[r2SCAN] Ga2Se3 [I41md], Cl substituting for Se (3-fold site), 1 in 24: cell parameter a = 7.139 Å, unit-cell edge length c = 11.07 Å, average distance from the dopant site to its 3 nearest neighbors = 2.560 Å, relative change in volume per atom = 0.187 %
[PBEsol] weberite-type Gd3TaO7 [C222_1], Se incorporated on the O sublattice (SeO) (site 3 of 5), site fraction 1/28: ΔE_sub = 5.07 eV
[PBEsol] L12 NbRu3 [Pm-3m], Li incorporated on the Nb sublattice (LiNb), site fraction 1/8: DOS within ~0.4 eV of EF = 1.128 states/eV per atom
[r2SCAN] tetragonal Cd2 Cs1 Rb1 Sb2 [P4mm], Na incorporated on the Cd sublattice (NaCd), site fraction 1/8: cell parameter a = 4.962 Å, unit-cell edge length c = 8.888 Å, average distance from the dopant site to its 4 nearest neighbors = 3.088 Å, relative change in volume per atom = 0.809 %
[r²SCAN+SOC] monoclinic In2 Pd8 Zn1 [C2/m]: DOS within ~0.4 eV of EF = 0.433 states/eV per atom
[optB88-vdW] Sr2AlNbO6 [I4/m], neutral O vacancy (site 1 of 2), 40-atom cell, from the pure elements (remark: doubtful: it includes the strain energy of another functional's geometry): E_form = 7.02 eV
[MACE-MPA-0 (machine-learned potential)] rhombohedral Cd3 Se8 Zn1 [R-3]: ΔEf = -0.35 eV per atom
[AM05] trigonal Ba3 In1 O9 Sb2 [P-3m1], Cs incorporated on the Ba sublattice (CsBa) (site 1 of 2), 11.1% Cs doping: DOS within ~0.4 eV of EF = 0.043 states/eV per atom
[HSE06] hexagonal Hg1 Pb1 Sr1 [P6_3mc], (11-20) surface, 5.0 Å thick: calculated smallest direct gap = 0.460 eV
[PBEsol] cubic Cr2 Mn1 Se4 [Fd-3m]: highest spin magnetic moment among all atomic sites = 3.969 μ_B
[r2SCAN] Y3Cu2Ga9 [C2/m], Cd substituting for Ga (6-fold site), 1 in 18: ΔE_sub = 0.35 eV
[r2SCAN] monoclinic C2 N1 Ti3 [C2/m], Zr incorporated on the Ti sublattice (ZrTi) (site 2 of 2), site fraction 1/15: cell parameter a = 5.292 Å, b lattice parameter = 9.179 Å, unit-cell edge length c = 3.055 Å, average distance from the dopant site to its 6 nearest neighbors = 2.223 Å, relative change in volume per atom = 2.104 %